{"compound": "interstitial H in amorphous In-Al-Zn oxide (In:Al:Zn = 3:1:2)", "system": "154-atom sample no. 2, Fermi level at the conduction band minimum, against ½H2", "method": "HISS", "remark": "a learned potential made the glass; not checked against measurements", "formation energy of the most favorable site in the +1 charge state [eV]": -0.95, "formation energy at the energetically preferred site for net charge -1, taking only the hydride form for the -1 state [eV]": 0.21}
{"compound": "substrate-free ZrO₂ film with a thickness of 6 cation layers, cut parallel to the (010) plane of the polar Pca21 crystal", "system": "polar axis c, 2×1 cell, bare, doped with 2 Al for Zr and 1 O vacancy per 54 Å² cell, dopants in the outermost cation layer", "method": "PBEsol on r2SCAN+rVV10 geometries", "remark": "the same calculation in r2SCAN+rVV10 missed its lab check; the doped film is only metastable with the dopants in the middle; includes a rearrangement of a face with the dopants in the middle", "segregation energy E_seg relative to the slab centre (negative = favourable) [eV per Al]": -0.392}
{"compound": "α-PbO2-type TiO2 with 4 V for Ti and 1 Ti vacancy in 16 formula units", "system": "lowest arrangement found, stress-free", "method": "r2SCAN+rVV10", "remark": "this method missed its lab check; these methods wrongly put other TiO2 phases below rutile; the α-PbO2-type cell's phonons weren't tested", "ΔE_tot w.r.t. the rutile-type phase [meV per formula unit]": -21.6}
{"compound": "chlorine-covered α-cristobalite SiO₂(101) at 4.9 Cl atoms/nm²", "system": "etch step (*O)3SiCl + H2O(g) → (*O)2SiCl(OH) + *OH (H2O breaking the Si-O back bond), 1.63 nm² cell", "method": "HSE06-D3(BJ)//r2SCAN+rVV10 with a CCSD(T) cluster correction", "remark": "r2SCAN+rVV10 missed its lab check on barriers", "forward barrier from the adsorbed state [eV]": 1.53, "saddle-point energy relative to the separated-reactant asymptote [eV]": 1.34, "energy barrier for the reverse reaction [eV]": 1.30, "ΔE‡_overall (maximum of E_j − E_i with state j after state i) [eV]": 1.53}
{"compound": "(2×1) Si(100) with one bromine atom chemisorbed on each atom of the surface dimers", "system": "etch step (*Si)2SiBr2 + H2O(g) → (*Si)SiBr2(OH) + *SiH (H2O breaking the Si-Si back bond; once the site has reacted with 1 Br2), 1.18 nm² cell", "method": "r2SCAN+rVV10", "remark": "includes the strain of a crowded layer; one ligand starts as a bridge to another atom; other bonds change too", "zero-point energy correction to the barrier relative to the adsorbed reactant [eV]": 0.01, "change in zero-point energy from the separated reactants to the transition state [eV]": 0.06, "ΔZPE_rxn (separated reactants → product) [eV]": 0.04}
{"compound": "surface reaction N₂H₄(ads) → 2 NH₂(ads) on Ru(101̄5) with 1.8 preadsorbed Cp ligands per nm²", "system": "1.69 nm² cell", "method": "optB88-vdW//rev-vdW-DF2", "remark": "the same calculation in rev-vdW-DF2 missed its lab check on clean surfaces' barriers; the clean surface's cell may differ in width", "E_TS(covered) − E_TS(clean), both relative to the gas phase [eV]": 0.26}
{"compound": "a-HfO₂ surface, OH coverage 6.7 nm⁻²", "system": "reaction O-H* + ZnEt2 → O-ZnEt* + C2H6 (first ligand exchange), 1.19 nm² cell", "method": "r2SCAN+rVV10", "remark": "one patch of a glass that a learned potential made", "Bader charge of reacting O (TS) [e]": -1.32, "Bader charge of reacting H (TS) [e]": 0.46, "Bader charge of reacting Zn (TS) [e]": 0.97, "Bader charge of reacting C (TS) [e]": -0.38}
{"compound": "clean Rh(111) surface", "system": "surface Rh atom (bonded to 9 Rh, and to Cl of the adsorbate; 0.1 Å above the adsorbate-free surface's top heavy atom) beside intact adsorbed PCl3, coverage 1.01 per nm²", "method": "r2SCAN ΔSCF on r2SCAN+rVV10 geometries", "remark": "its lab check passed, but had no case like this; at best metastable, as a reacted form is lower", "binding energy of the Rh 3d5/2 photoemission line (zero at the Fermi level, calibrated using one measured line) [eV]": 306.92, "XPS chemical shift of Rh 3d5/2 from the substrate component [eV]": -0.30, "initial-state component of the Rh 3d5/2 binding energy shift with respect to the substrate line [eV]": -0.37, "ΔBE_final(Rh 3d5/2) vs. substrate peak [eV]": 0.07}
{"compound": "the gas-phase abstraction Al(CH3CH(CH3)O)(CH3)2 + H → Al(CH3CH(CH3)O)(CH2)(CH3) + H2", "method": "ωB97M-V//ωB97X-D3(BJ)", "ΔH_rxn at 298 K [kJ mol⁻¹]": -16.7, "Gibbs free energy of the products relative to the reactants at 100 °C and 1 bar [kJ mol⁻¹]": -21.8, "Gibbs free energy of the products relative to the reactants at 200 °C and 1 bar [kJ mol⁻¹]": -23.7, "Gibbs free energy of the products relative to the reactants at 300 °C and 1 bar [kJ mol⁻¹]": -25.8, "Gibbs free energy of the products relative to the reactants at 400 °C and 1 bar [kJ mol⁻¹]": -27.9}
{"compound": "dissociation of SiH₃Cl* into SiH₃* and Cl* on the Si-terminated NbSi₂(101̄2) surface precovered with 13.7 Si atoms/nm²", "system": "1.53 nm² cell", "method": "r2SCAN+rVV10//rev-vdW-DF2", "remark": "the same calculation in rev-vdW-DF2 missed its lab check on clean surfaces' barriers; the surface itself rearranges; the layer has a lower arrangement that the search missed", "reverse activation energy relative to the separately adsorbed products [eV]": 1.81}
{"compound": "amorphous In-Ga-Zn oxide (In:Ga:Zn = 2:1:3)", "system": "O atom (bonded to 2 In, 1 Ga and 1 Zn at 1.84 to 2.39 Å), defect-free, quenched sample 7", "method": "LAK on r2SCAN geometries", "remark": "such values missed their lab check; a learned potential made the glass", "C_Q(¹⁷O) [MHz]": -3.68}
{"compound": "gaseous Ni(CH3NC(CH2)NCH3)(Me-amd)", "system": "Me-amd: N,N'-dimethylacetamidinate", "method": "PW6B95-D3(BJ)//ωB97X-D3(BJ)", "energy of the quartet relative to the doublet [kJ/mol]": 17.4}
{"compound": "fluorinated α-Al2O3(0001), with 15.3 F per nm²", "system": "ligand transfer F* + SiBr4 → Br* + SiFBr3, which hands Br to a top Al atom (originally bonded to 3 O and 3 F), 1.37 nm² cell", "method": "rev-vdW-DF2//r2SCAN+rVV10", "remark": "r2SCAN+rVV10 missed its lab check on barriers; a higher saddle may lie on the way; a surface atom is also pulled from its site", "activation energy E_a, referenced to the adsorbed state [eV]": 2.88, "saddle-point energy relative to the separated reactants [eV]": 2.57, "reverse activation barrier relative to the adsorbed products [eV]": 0.85, "overall activation energy with desorption included, taken as the largest climb from any state to a later one [eV]": 2.88}
{"compound": "the aqueous cleavage of the Sn-O bond of Sn(OH)3-OSn(OH)3 (a cluster model of SnO2) by acid hydrolysis with H3O⁺", "system": "2 further explicit waters, etchant at 1 mol/L, hydrolysis", "method": "r2SCAN-D4/SMD//B3LYP-D4", "remark": "this method missed its lab check; rough, as its top isn't a saddle; the metal has fewer neighbors than in many solids, so may react far more easily than its film; the metal may hold too few waters; ωB97M-V's barriers on metals are below measured ones; forms with a further bridge, which can be much lower, were left out", "Gibbs energy of activation at 25 °C taken as the largest increase from the reactants or any preceding minimum [kJ mol⁻¹]": 45.7, "per-bond log10 TST rate (rate in s⁻¹) for 1 M etchant at T = 25 °C": 4.8}
{"compound": "fluorinated m-ZrO₂ (001) surface, bridging F density 7.5 nm⁻², following replacement of 2.8 O nm⁻² at 2 F per O", "system": "1.07 nm² cell", "method": "HSE06//r2SCAN+rVV10", "remark": "a rebuilt layer, which a real surface needn't reach", "valence band edge of the top half of the slab, referenced to the vacuum level [eV]": -10.07, "E_LUMO − E_vac for the upper half of the slab [eV]": -4.43}
{"compound": "aluminum (110) (clean starting surface, added oxygen coverage 2.2 nm⁻²)", "system": "recoil ejection of AlO from the surface, kick along the outward normal to the group AlO as a whole with ligands that it shared with its neighbours, which has 6 Al-Al, 1 Al-O and 2 O-Al bonds to the surface and whose Al lies 1.29 Å below the highest atom, 0.90 nm² cell at 0 K, one trajectory after a recoil of 8.59 eV, the departing fragment being the kicked atoms with any ligands that hung on them, less any that have broken away", "method": "r2SCAN molecular dynamics", "rise of the departing fragment at 108.7 fs [Å]": 3.51, "rise of the departing fragment at 147.5 fs [Å]": 5.79, "rise of the departing fragment at 150.5 fs [Å]": 5.84, "rise of the departing fragment at 153.5 fs [Å]": 5.89, "rise of the departing fragment at 156.5 fs [Å]": 5.94}
{"compound": "cubic diamond (C)", "system": "Na on a lattice site (NaC), charge -1, spin 1, about C2v symmetry, nucleus: C with 4 C at 1.52 to 1.55 Å, 2.25 Å from the atom with the most spin, mean of 4 alike", "method": "r2SCAN on HSE06 geometries", "local spin population from Voronoi analysis [electrons]": 0.038}
{"compound": "clean Ni(111) surface", "system": "surface Ni atom (bonded to 9 Ni, and to O of the adsorbate; level with the adsorbate-free surface's top heavy atom; one of 3 alike) beside reacted MoO2Cl2 (split into ClMoO2 (on Ni) and Cl (on Ni)), coverage 1.20 per nm²", "method": "PBEsol ΔSCF on r2SCAN+rVV10 geometries", "remark": "its lab check passed, but had no case like this; other products may be lower; about the mean of a spin-split line", "XPS chemical shift of Ni 2p3/2 from the substrate component [eV]": -0.17}
{"compound": "HfO₂:Mg (6.25 cat%) in the monoclinic P21/c phase with compensating V_O on 3.12% of sites", "system": "clamped to the polar phase's (001) plane at -2% biaxial strain, in its own lowest orientation, one quasi-random Hf30Mg2O62 cell", "method": "r2SCAN+rVV10", "Z*(Mg), mean [e]": 2.23, "Z*(Hf), mean [e]": 5.06, "Z*(O), mean [e]": -2.52}
{"compound": "gaseous MoO2ClI", "system": "name: chloroiododioxomolybdenum", "method": "G0W0@ωB97X-D3(BJ)//ωB97X-D3(BJ)", "remark": "not checked against measurements", "IE of occupied level 1, numbered from the top with degenerate levels merged [eV]": 10.6, "IE of occupied level 2, numbered from the top with degenerate levels merged [eV]": 12.1, "IE of occupied level 3, numbered from the top with degenerate levels merged [eV]": 12.2, "IE of occupied level 4, numbered from the top with degenerate levels merged [eV]": 12.5, "IE of occupied level 5, numbered from the top with degenerate levels merged [eV]": 12.5, "IE of occupied level 6, numbered from the top with degenerate levels merged [eV]": 13.4}
{"compound": "oxygen vacancy near the a-SiO₂/β-Ga₂O₃(010) interface", "system": "1.5 Å into the amorphous SiO2 from interface 1, at a site bonded to 2 Si", "method": "HSE", "remark": "one site in one model; a metastable level; includes a wider rearrangement of the stack; this method missed its lab check", "(+2/+1) charge transition level above the VBM of β-Ga₂O₃ [eV]": 2.96, "transition level below conduction band of β-Ga2O3 (+2/+1) [eV]": 1.23, "+2/+1 trap level above the valence band edge of amorphous SiO₂ [eV]": 3.44, "E_CBM(a-SiO₂) − ε(+2/+1) [eV]": 4.04, "(+1/0) charge transition level above the VBM of β-Ga₂O₃ [eV]": 0.95, "transition level below conduction band of β-Ga2O3 (+1/0) [eV]": 3.24}
{"compound": "gaseous AlMe(NEt2)", "system": "name: (diethylamido)(methyl)aluminium", "method": "G0W0@ωB97X-D3(BJ)//ωB97X-D3(BJ)", "remark": "not checked against measurements", "IE of occupied level 13, numbered from the top with degenerate levels merged [eV]": 14.5, "IE of occupied level 14, numbered from the top with degenerate levels merged [eV]": 15.9, "IE of occupied level 15, numbered from the top with degenerate levels merged [eV]": 16.5, "IE of occupied level 16, numbered from the top with degenerate levels merged [eV]": 18.7, "IE of occupied level 17, numbered from the top with degenerate levels merged [eV]": 20.8, "IE of occupied level 18, numbered from the top with degenerate levels merged [eV]": 21.8}
{"compound": "gaseous Hf(NHMe)(NMe2)3⁺", "system": "doublet, cation of: tris(dimethylamido)(methylamido)hafnium", "method": "ωB97X-D3(BJ)", "shortest Hf–N bond length (central atom to ligand) [Å]": 2.002, "longest centre–ligand distance r_max(Hf–N) [Å]": 2.251, "smallest angle subtended at hafnium by two bonded nitrogen atoms [degrees]": 100, "maximum bond angle θ(N-Hf-N) [degrees]": 115}
{"compound": "gaseous MoSCl2", "system": "name: dichlorosulfidomolybdenum", "method": "G0W0@ωB97X-D3(BJ)//ωB97X-D3(BJ)", "remark": "not checked against measurements", "IE of occupied level 13, numbered from the top with degenerate levels merged [eV]": 21.4, "IE of occupied level 14, numbered from the top with degenerate levels merged [eV]": 24.9}